Calculated properties

According to DFT (PBEsol), Y3Sc2Al5B20 (No. 65) has a fully quasi-harmonic average linear thermal expansivity at 300 K using the PBEsol functional of 7.5 10⁻⁶/K and a fraction of the positive expansion contribution compensated by NTE modes (mode Grüneisen parameter γ_i < 0) at 300 K, calculated with PBEsol of 0.0 %.

At the DFT (PBEsol) level, layered α-lithium aluminate shows a fully quasi-harmonic average linear thermal expansivity at 300 K using the PBEsol functional of 13.8 10⁻⁶/K and a fraction of the positive thermal expansion canceled by negative-Grüneisen modes at 300 K (PBEsol) of 0.0 %. As measured, LiAlO2 (phase not stated) has a linear thermal expansion coefficient of 12 10⁻⁶/K.

At the PBEsol, fully quasi-harmonic level, sodium lutetium fluoride (NaLuF4) (No. 141) shows a fully quasi-harmonic average linear thermal expansivity at 300 K using the PBEsol functional of 32.8 10⁻⁶/K.

At the PBEsol, fully quasi-harmonic level, NaRh2GaP (No. 107) shows a fully quasi-harmonic average linear thermal expansivity at 300 K using the PBEsol functional of 11.5 10⁻⁶/K.

At the DFT (PBEsol) level, VReTcP (No. 82) shows a fully quasi-harmonic average linear thermal expansivity at 300 K using the PBEsol functional of 6.7 10⁻⁶/K and a fraction of the positive thermal expansion canceled by negative-Grüneisen modes at 300 K (PBEsol) of 0.0 %.

According to PBEsol, fully quasi-harmonic, KGaO2 (P212121) has a fully quasi-harmonic average linear thermal expansivity at 300 K using the PBEsol functional of 18.9 10⁻⁶/K.

At the DFT (PBEsol) level, Lu3PS3 (No. 221) shows a fully quasi-harmonic average linear thermal expansivity at 300 K using the PBEsol functional of 9.9 10⁻⁶/K and a fraction of the positive thermal expansion canceled by negative-Grüneisen modes at 300 K (PBEsol) of 5 %.

According to PBEsol, fully quasi-harmonic, LaTiSbO6 (No. 149) has a fully quasi-harmonic average linear thermal expansivity at 300 K using the PBEsol functional of 6.4 10⁻⁶/K.

According to DFT (PBEsol), CsKSrWO5 (No. 129) has a fully quasi-harmonic average linear thermal expansivity at 300 K using the PBEsol functional of 19.3 10⁻⁶/K and a fraction of the positive thermal expansion canceled by negative-Grüneisen modes at 300 K (PBEsol) of 0.0 %.

According to DFT (PBEsol), BaSnS2 (No. 14) has a fully quasi-harmonic average linear thermal expansivity at 300 K using the PBEsol functional of 16.0 10⁻⁶/K and a fraction of the positive expansion contribution compensated by NTE modes (mode Grüneisen parameter γ_i < 0) at 300 K, calculated with PBEsol of 7 %.

At the DFT (PBEsol) level, Th5Pt2In4 (No. 55) shows a fully quasi-harmonic average linear thermal expansivity at 300 K using the PBEsol functional of 10.4 10⁻⁶/K and a fraction of the positive expansion contribution compensated by NTE modes (mode Grüneisen parameter γ_i < 0) at 300 K, calculated with PBEsol of 1 %.

According to PBEsol, fully quasi-harmonic, CoAl3O6 (No. 146) has a fully quasi-harmonic average linear thermal expansivity at 300 K using the PBEsol functional of 5.7 10⁻⁶/K.

At the PBEsol, fully quasi-harmonic level, ThP2 (No. 62) shows a fully quasi-harmonic average linear thermal expansivity at 300 K using the PBEsol functional of 7.6 10⁻⁶/K.

According to PBEsol, fully quasi-harmonic, ZrNbSi (No. 129) has a fully quasi-harmonic average linear thermal expansivity at 300 K using the PBEsol functional of 6.1 10⁻⁶/K.

According to PBEsol, fully quasi-harmonic, V3RuP4 (No. 64) has a fully quasi-harmonic average linear thermal expansivity at 300 K using the PBEsol functional of 8.6 10⁻⁶/K.

According to PBEsol, fully quasi-harmonic, KLiMg2H6 (No. 162) has a fully quasi-harmonic average linear thermal expansivity at 300 K using the PBEsol functional of 23.1 10⁻⁶/K.

According to PBEsol, fully quasi-harmonic, SrCd2Si2 (I4/mmm) has a fully quasi-harmonic average linear thermal expansivity at 300 K using the PBEsol functional of 19.1 10⁻⁶/K.

According to DFT (PBEsol), Sc2Al (P63/mmc) has a fully quasi-harmonic average linear thermal expansivity at 300 K using the PBEsol functional of 11.4 10⁻⁶/K and a fraction of the positive expansion contribution compensated by NTE modes (mode Grüneisen parameter γ_i < 0) at 300 K, calculated with PBEsol of 0.0 %.

According to PBEsol, fully quasi-harmonic, RbNaSiF6 (No. 216) has a fully quasi-harmonic average linear thermal expansivity at 300 K using the PBEsol functional of 45.2 10⁻⁶/K.

According to DFT (PBEsol), Tl2HgSnTe4 (No. 121) has a fully quasi-harmonic average linear thermal expansivity at 300 K using the PBEsol functional of 36.8 10⁻⁶/K and a fraction of the positive thermal expansion canceled by negative-Grüneisen modes at 300 K (PBEsol) of 0.0 %.

According to PBEsol, fully quasi-harmonic, BaZnPF (No. 129) has a fully quasi-harmonic average linear thermal expansivity at 300 K using the PBEsol functional of 17.4 10⁻⁶/K.

At the PBEsol, fully quasi-harmonic level, B1 rubidium chloride shows a fully quasi-harmonic average linear thermal expansivity at 300 K using the PBEsol functional of 53.4 10⁻⁶/K. Experiment gives it a linear thermal expansion coefficient of 36 10⁻⁶/K (293 K).

According to DFT (PBEsol), CsBaBi (No. 194) has a fully quasi-harmonic average linear thermal expansivity at 300 K using the PBEsol functional of 32.9 10⁻⁶/K and a fraction of the positive thermal expansion canceled by negative-Grüneisen modes at 300 K (PBEsol) of 0.0 %.

According to PBEsol, fully quasi-harmonic, Rh4Pt2Al7 (No. 166) has a fully quasi-harmonic average linear thermal expansivity at 300 K using the PBEsol functional of 9.5 10⁻⁶/K.

According to DFT (PBEsol), yttrium niobate (YNbO4) (No. 13) has a fully quasi-harmonic average linear thermal expansivity at 300 K using the PBEsol functional of 7.9 10⁻⁶/K and a fraction of the positive thermal expansion canceled by negative-Grüneisen modes at 300 K (PBEsol) of 2 %.

At the DFT (PBEsol) level, RbLuF4 (No. 11) shows a fully quasi-harmonic average linear thermal expansivity at 300 K using the PBEsol functional of 23.9 10⁻⁶/K and a fraction of the positive expansion contribution compensated by NTE modes (mode Grüneisen parameter γ_i < 0) at 300 K, calculated with PBEsol of 0.0 %.

At the DFT (PBEsol) level, ScPt2Al (No. 194) shows a fully quasi-harmonic average linear thermal expansivity at 300 K using the PBEsol functional of 10.0 10⁻⁶/K and a fraction of the positive expansion contribution compensated by NTE modes (mode Grüneisen parameter γ_i < 0) at 300 K, calculated with PBEsol of 0.0 %.

According to DFT (PBEsol), LuIr2B2 (No. 70) has a fully quasi-harmonic average linear thermal expansivity at 300 K using the PBEsol functional of 7.1 10⁻⁶/K and a fraction of the positive expansion contribution compensated by NTE modes (mode Grüneisen parameter γ_i < 0) at 300 K, calculated with PBEsol of 0.0 %.

According to PBEsol, fully quasi-harmonic, PaPbSb (No. 129) has a fully quasi-harmonic average linear thermal expansivity at 300 K using the PBEsol functional of 11.9 10⁻⁶/K.

According to PBEsol, fully quasi-harmonic, AgScTi2Te6 (No. 162) has a fully quasi-harmonic average linear thermal expansivity at 300 K using the PBEsol functional of 18.8 10⁻⁶/K.

According to PBEsol, fully quasi-harmonic, magnesium chromate (MgCrO4) (No. 63) has a fully quasi-harmonic average linear thermal expansivity at 300 K using the PBEsol functional of 11.5 10⁻⁶/K.

At the DFT (PBEsol) level, Al2SiCN2 (No. 160) shows a fully quasi-harmonic average linear thermal expansivity at 300 K using the PBEsol functional of 3.1 10⁻⁶/K and a fraction of the positive thermal expansion canceled by negative-Grüneisen modes at 300 K (PBEsol) of 1 %.